β-silicon nitride [P6₃/m, hexagonal], B–vacancy complex (BSi–VN), charge state 0, at the N site with 3 Si neighbors at 1.73 Å / r2SCAN (remark: such values missed their lab check) / initial-state ΔBE(N 1s) vs. defect-free crystal (single atom at r = 3.8 Å from defect center): -0.16 eV / initial-state ΔBE(N 1s) vs. defect-free crystal (single atom at r = 3.9 Å from defect center): -0.15 eV
aluminum nitride, O–vacancy complex (ON–VN), q = 0 / r2SCAN (remark: such values missed their lab check) / initial-state ΔBE(N 1s) vs. defect-free crystal (single atom at r = 2.6 Å from defect center): 0.19 eV / initial-state ΔBE(N 1s) vs. defect-free crystal (single atom at r = 3.5 Å from defect center): 0.15 eV / initial-state ΔBE(N 1s) vs. defect-free crystal (single atom at r = 3.7 Å from defect center): 0.14 eV / initial-state ΔBE(N 1s) vs. defect-free crystal (single atom at r = 3.8 Å from defect center): 0.11 eV / mean initial-state N 1s binding energy shift of 2 atoms at 4.0 Å from the defect centre, relative to the pristine crystal: 0.06 eV / mean initial-state N 1s binding energy shift of 2 atoms at 4.3 Å from the defect centre, relative to the pristine crystal: 0.04 eV
wurtzite GaN [P63mc], Mg on Ga's site next to interstitial H, charge 0 / r2SCAN (remark: such values missed their lab check) / initial-state ΔBE(N 1s) vs. defect-free crystal (single atom at r = 0.6 Å from defect center): 0.72 eV / N 1s BE(defective) − BE(pristine), initial state only, 2-atom mean for the lower-valued of 2 kinds of site at 3.0 Å from the defect centre: -0.72 eV / initial-state chemical shift of the nitrogen 1s binding energy, referenced to the perfect lattice, for the atom with the higher value of 2 distinct kinds lying 3.0 Å from the centre of the defect: -0.67 eV / mean initial-state N 1s binding energy shift of 4 atoms at 3.4 Å from the defect centre, relative to the pristine crystal: 0.14 eV
Si2N2O [Cmc21], N on O's site next to a vacancy of O, charge +1 / r2SCAN (remark: such values missed their lab check) / initial-state ΔBE(N 1s) vs. defect-free crystal (single atom at r = 1.7 Å from defect center): -1.78 eV / mean initial-state N 1s binding energy shift of 2 atoms at 2.2 Å from the defect centre, relative to the pristine crystal: 1.12 eV / mean initial-state N 1s binding energy shift of 2 atoms at 2.7 Å from the defect centre, relative to the pristine crystal: 0.26 eV / mean initial-state N 1s binding energy shift of 2 atoms at 3.4 Å from the defect centre, relative to the pristine crystal: 1.56 eV / mean initial-state N 1s binding energy shift of 2 atoms at 3.7 Å from the defect centre, relative to the pristine crystal: 0.09 eV / initial-state ΔBE(O 1s) vs. defect-free crystal (single atom at r = 3.7 Å from defect center): 0.78 eV